| crystal | symmetry | case | theory | remark | result |
|---|---|---|---|---|---|
| the aqueous cleavage of the Ta-N bond of TaO(OH)2-NHTaO(OH)2 (a cluster model of the oxidised surface of a nitride of Ta) by HCl | - | 3 further explicit waters, etchant at 1 mol/L, its parts already together, a path on which the metal first binds the new group | PBE0-D3(BJ)/SMD//B3LYP-D4 | this method missed its lab check; includes the metal's uptake of water; the metal may hold too few waters; forms with a further bridge, which can be much lower, were left out | G_rel of the reactant complex (RC) at 25 °C, with the infinitely separated reactants set to zero -101.7 kJ/mol; first transition-state free energy referenced to the reactants at infinite separation (tantalum–chlorine bond formation, 25 °C) -83.8 kJ/mol; ΔG(separated reactants → intermediate) at 25 °C, with the bond still intact and a new ligand other than water on the metal -109.2 kJ/mol; ΔG(TS2, Ta–N cleavage + H transfer) vs. separated reactants at 25 °C -66.1 kJ/mol; Gibbs free energy of the product complex relative to the separated reactants at 25 °C -163.4 kJ/mol |
| Si vacancy near the Si₂N₂O/Si(001) interface | - | 2.1 Å into the Si from interface 2, at a site bonded to 4 Si | HISS | one site in one model; the same calculation in HSE06 missed its lab check | (+1/0) charge transition level above the Si VBM 0.50 eV; (0/-1) charge transition level above the Si VBM 1.36 eV |
| dissociation of adsorbed CH₃CH₂I to adsorbed C₂H₅ and I on Mo(110) with 2.3 preadsorbed acetylacetonate ligands per nm² | - | 1.75 nm² cell, acac: acetylacetonate | harmonic transition-state theory on optB88-vdW//rev-vdW-DF2 | the same calculation in rev-vdW-DF2 missed its lab check on clean surfaces' barriers; the layer has a lower arrangement that the search missed; any barrier to entering the layer is left out | log10 of the probability of reaction per impinging gas molecule at 300 °C, provided the layer does not block it -0.3 |
| vanadium mononitride | P6̄m2 | Cl bound to the V vacancy, Cl next to 6 N and 3 V | r²SCAN | - | shortest Cl-N interatomic distance 2.10 Å; shortest Cl-V interatomic distance 2.42 Å; Cl–vacancy distance (vacancy on the nearest ideal V site) 0.30 Å |
| Be/Sn co-doped zinc-blende GaN (12.5% Be and 12.5% Sn, as fractions of cation sites) | - | stress-free, one quasi-random Ga36Be6Sn6N48 cell | r²SCAN | not checked against measurements | a lattice parameter 4.494 Å |
| Hf₀.₅Zr₀.₅O₂:Ba (Pca2₁, 6.25% cation-site substitution, 3.12% of O sites vacant for charge balance) | - | clamped to the polar phase's (111) plane at +2% biaxial strain, in its own lowest orientation, one quasi-random Hf15Zr15Ba2O62 cell | LDA | not checked against measurements; the best-oriented polar phase is strongly distorted | shortest pseudocubic lattice parameter 5.037 Å; intermediate-length cell edge in the pseudocubic setting 5.108 Å; longest pseudocubic lattice constant 5.227 Å |
| diamond cubic Si | Fd-3m | Ge on Si's site next to interstitial F, net spin 1 μB at charge 0 and 0 μB at charge -1, in a metastable form at charge 0 | HSE06 | one charge is never the lowest (negative U); the pair isn't bound at some charges; from an extrapolated curve; such barriers missed their lab check, and real ones can be far lower | Marcus activation energy for electron capture by the defect in charge state 0 1.05 eV; Eb,p (classical, CC diagram, q = -1 before capture) 0.02 eV; Marcus barrier height for hole trapping at the defect with charge -1 0.03 eV |
| zinc-blende GaP | F-43m | P on Ga's site, net spin 0 μB at charge 0 and 1 μB at charge -1 | HISS + one-dimensional multiphonon theory with HSE06 coupling | such values missed their lab check badly, and real capture can be far faster | electron-capture cross section of the 0 charge state at room temperature, direct multiphonon process 3e-14 cm² |
| amorphous In-Zn oxide (In:Zn = 1:2) | - | Zn atom (bonded to 3 O; to 4 O without the defect; 2.71 Å from the defect) at an O vacancy (charge 0; the missing O was bonded to 1 In and 3 Zn; nearest metals Zn at 1.7 Å, In at 2.4 Å, Zn at 2.4 Å, Zn at 2.7 Å and Zn at 3.0 Å) | LAK on r²SCAN geometries | such values missed their lab check; a learned potential made the glass | QCC C_Q for Zn-67 55.2 MHz |
| Al₂O₃(0001) (α phase, clean surface) | - | surface Al atom (bonded to 3 O, and to C of the adsorbate; 0.3 Å above the adsorbate-free surface's top heavy atom) beside intact adsorbed BMe3, coverage 0.73 per nm² | r²SCAN ΔSCF on r²SCAN+rVV10 geometries | its lab check passed, but had no case like this | ΔBE(Al 2p3/2) vs. the substrate peak 0.36 eV; Al 2p3/2 core-level shift excluding final-state screening, relative to the same line of the substrate 0.06 eV; final-state (screening) contribution to the Al 2p3/2 binding energy shift from the substrate line 0.30 eV |
| B on Si's site with added H near the interface of Si4O5N2 on Si(001) | - | 7.7 Å into the Si from interface 1 | HSE06 | one site in one model; shallow levels aren't counted | stable charge state throughout the Si band gap 0.00 e |
| anatase-based superlattice with TiO₂ and SnO₂ layers parallel to the (100) plane | - | 3 and 1 cation planes in turn, stress-free, space group Pmma | r²SCAN+rVV10 | not checked against measurements | effective number of nearest neighbors around Sn 5.9; greatest distance of any Sn atom from its ideal site 0.07 Å; greatest distance of any O atom from its ideal site 0.12 Å |
| aluminium antimonide | - | germanium substituting for aluminum (GeAl), charge -1, Ge relaxed off the site, like an interstitial beside a vacancy, no free-carrier scattering, 1e20 defects/cm³ | PBEsol (partly with r²SCAN force constants) + T-matrix and Boltzmann transport | the same calculation in r2SCAN missed its lab check on dopants that give free carriers; the defect's scattering is probably a little low; from a small supercell, whose images affect the defect strongly | κL (300 K, defect IFC perturbation only) 15.3 W/(m K) |
| clean monoclinic ZrO₂(1̄11) surface | - | reaction Zr(tfac)3* + Htfac(g) → Zr(tfac)4* + H* (on O) (tfac = trifluoroacetylacetonate) at a top Zr atom (originally bonded to 6 O), 1.33 nm² cell | rev-vdW-DF2//r²SCAN+rVV10 | not checked against measurements; a state may be metastable; crowded by its periodic images | energy change on ligand uptake -1.41 eV |
| ordered Ga₀.₈₇₅Al₀.₁₂₅As | F4̄3m | cobalt substituting for aluminum (CoAl), an ordered alloy, with the pure elements as reservoirs | rev-vdW-DF2 with HSE06 band edges | not checked against measurements | ΔHf (EF = E_VBM + Eg/2) 1.87 eV; ground-state defect charge for EF − EV = Eg/2 -1 e |
| Ir(111)-(2×2)-O (θ = 1/4, fcc sites) | - | C atom (bonded to 3 H, and to Ir of the surface) of intact adsorbed CH3, coverage 0.98 per nm² | PBEsol ΔSCF on r²SCAN+rVV10 geometries | - | C 1s BE (vs. EF, one-point calibration to experiment) 282.52 eV |
| monoclinic hafnium dioxide | P2₁/c | scandium–copper defect pair (Sc_Hf–Cuᵢ), net spin 0 μB at charge +2 and 1 μB at charge +1 | HISS | this method missed its lab check | (+2/+1) double donor level above the valence band 1.17 eV; (+2/+1) double donor level below the conduction band 5.41 eV |
| 4H-carborundum | P6₃mc | scandium substituting for carbon (ScC), 4H polytype, hexagonal (h) C site, charge +3, 2 unpaired electrons, Sc relaxed off the site, like an interstitial beside a vacancy, no free-carrier scattering, 1e20 defects/cm³, averaged over directions | r²SCAN + T-matrix and Boltzmann transport | this method missed its lab check on dopants that give free carriers; leaves out scattering by the defect's spin or reorientation | lattice thermal conductivity κL at room temperature in the mass-only approximation for defect scattering 276 W/(m K) |
| gaseous SeH(NMe2) | - | name: (dimethylamido)hydridoselenium | binary-encounter-Bethe (BEB) theory on G0W0 levels//ωB97X-D3(BJ) | not checked against measurements | Maxwellian electron-impact ionization rate coefficient at Te = 2 eV 5.3e-16 m³/s; Maxwellian electron-impact ionization rate coefficient at Te = 3 eV 3.7e-15 m³/s; Maxwellian electron-impact ionization rate coefficient at Te = 5 eV 2.1e-14 m³/s; Maxwellian electron-impact ionization rate coefficient at Te = 10 eV 1e-13 m³/s |
| isolated Fe adatom on Pd(100) | - | - | PBEsol | - | nearest-neighbor Pd distance at the saddle point of the minimum-barrier hop 2.26 Å; adatom z coordinate at the saddle point of the easiest hop, with the clean surface's topmost atom at z = 0 1.63 Å; Bader charge at the transition state of the lowest-barrier hop 0.56 e; size of the adatom's Hirshfeld spin moment at the activated state of the easiest hop 3.60 Bohr magnetons |
| amorphous In-Ga-Zn oxide (In:Ga:Zn = 1:2:1) | - | Zn atom (bonded to 3 O; to 4 O without the defect; 2.65 Å from the defect) at an O vacancy (charge +2; the missing O was bonded to 1 In, 1 Ga and 2 Zn; nearest metals Ga at 2.5 Å, In at 2.6 Å, Zn at 2.6 Å, Zn at 3.4 Å and Ga at 3.5 Å) | LAK on r²SCAN geometries | such values missed their lab check; a learned potential made the glass | QCC C_Q for Zn-67 52.3 MHz |
| hydroxylated α-cristobalite SiO₂(101) (4.9 OH/nm², single silanols) | - | etch step (*O)SiF(CH3)2 + HF(g) + NH3(g) → *OH + NH3(g) + SiF2(CH3)2(g) (HF breaking the last Si-O back bond, with NH3 as the proton's relay), 1.63 nm² cell | transition-state theory on rev-vdW-DF2//r²SCAN+rVV10 | r2SCAN+rVV10 missed its lab check on barriers; a barrierless path may exist; a higher saddle may lie on the way; a proton is already shared or passed in the adsorbed state; the products lie above the transition state | common logarithm of the rate coefficient in s⁻¹ for crossing the barrier from the adsorbed state at 25 °C -3.3; common logarithm of the rate coefficient in s⁻¹ for crossing the barrier from the adsorbed state at 250 °C 3.7; common logarithm of the rate coefficient in s⁻¹ for crossing the barrier from the adsorbed state at 600 °C 7.4 |
| InGaZnO₄ (space group R3m) with 4% W substitution on the In sublattice (4.9×10²⁰ cm⁻³) | - | crystal with Ga and Zn in separate layers, periodic array of neutral dopants, at the undoped r2SCAN lattice, site symmetry 3m, no spin-orbit coupling | r²SCAN | not checked against measurements; dopant states pin the Fermi level, so the carrier count is an estimate | conduction electron group velocity as a fraction of the undoped band's at the filling level for one electron per dopant atom, corrected for folding by the dopant superlattice 0.98; spectral weight of the unfolded conduction band at the level corresponding to one electron per dopant 96 %; W contribution to the conduction band at the energy reached by filling it with one electron per dopant 2.9 %; replaced-atom character of the undoped conduction band at the energy corresponding to a filling of one electron per dopant 1.2 % |
| ZrO₂, polar orthorhombic phase (Pca21) | - | (101) film at -3% biaxial strain, lowest unconstrained path found for polarization reversal in 32 formula units | LDA | not checked against measurements | switching barrier Eb 32.6 meV per formula unit |
| single Pb adatom on clean InP(110) | - | - | transition-state theory on PBEsol with r²SCAN+rVV10's prefactor | the same calculation in r2SCAN+rVV10 missed its lab check on barriers | k_hop,2 per path, second-easiest direction (T = 25 °C) 0.00015 s⁻¹; k_hop,2 per path, second-easiest direction (T = 100 °C) 0.25 s⁻¹; k_hop,2 per path, second-easiest direction (T = 250 °C) 1200 s⁻¹; k_hop,2 per path, second-easiest direction (T = 400 °C) 120000 s⁻¹ |
| wurtzite-phase ZnO (101̄0) surface without adsorbates | - | etch step *OH + *OH → *O + H2O(g) (H2O forming from OH and a neighbouring OH; once the site has reacted with 2 HBr), 1.34 nm² cell | rev-vdW-DF2//r²SCAN+rVV10 | not checked against measurements; includes a rearrangement after desorption | energy required to desorb the volatile reaction product 0.89 eV |
| amorphous indium gallium oxide with an atomic In:Ga ratio of 1:1 | - | In atom (with a share of the trapped electrons; neighbours O at 2.07, 2.14, 2.15 and 2.61 Å; nearest metal Ga at 2.65 Å; 1.69 Å from the defect) at an O vacancy with one H 3.2 Å away (charge -1; as H on metal; the missing O was bonded to 1 In and 2 Ga; the metals nearest to the vacant site are In at 1.7 Å, Ga at 1.7 Å, Ga at 2.2 Å, Ga at 2.6 Å and Ga at 3.5 Å) | r²SCAN | a learned potential made the glass; metals trap two of the electrons, and in HSE06 such forms are almost never as stable as charge +1; includes a lasting rearrangement of the glass | additional s electron count in the atom's sphere compared with its defect-free value 0.08 |
| amorphous In-Ga-Zn-O (In:Ga:Zn = 4:1:1) | - | O atom (bonded to 1 In, 1 Ga and 1 Zn at 1.83 to 2.13 Å), defect-free, quenched sample 6 | LAK on r²SCAN geometries | such values missed their lab check; a learned potential made the glass | C_Q (e²qQ/h) of ¹⁷O -3.70 MHz |
| gas-phase dissociative ionization e⁻ + YCl3(NCMe) → YCl2(NCMe)⁺ + Cl + 2 e⁻ | - | NCMe: acetonitrile | CCSD(T)//ωB97X-D3(BJ) | not checked against measurements | thermochemical threshold at 0 K 10.93 eV |
| adsorbate-free W(110) | - | C atom (bonded to H and 2 C, and to 2 W of the surface) of intact adsorbed Ru(EtCp)2, coverage 0.88 per nm² | r²SCAN on r²SCAN+rVV10 geometries | partly dissociated, with a bond stretched by over 18% | atoms-in-molecules (AIM) charge on C in the ground state -0.33 e |
| F-43m phase of AlSb with Zn-for-Al substitution at 6.25% of the Al positions (doping level 1.1×10²¹ cm⁻³) | - | periodic array of neutral dopants, at the undoped r2SCAN+rVV10 lattice, no spin-orbit coupling | TASK on r²SCAN geometries | not checked against measurements | L-valley energy relative to the conduction band minimum in the undoped host 0.373 eV; doping-induced change in the conduction valley offset EL − Ec -0.025 eV; Γ-valley energy relative to the conduction band minimum in the undoped host 0.956 eV; dopant-induced change in the offset of the zone-center conduction valley from the band edge -0.051 eV |
| C54-TiSi₂(001), restructured from the clean surface, after adsorbing 11.5 I per nm² | - | 1.57 nm² cell | r²SCAN+rVV10 | a rebuilt layer, which a real surface needn't reach; from a provisional projection | arithmetic mean of the I-Si ICOHP over added I atoms bonded to 1 Si -5.02 eV; avg. I-Si bond order from ICOBI, added I on 1 Si 0.89 |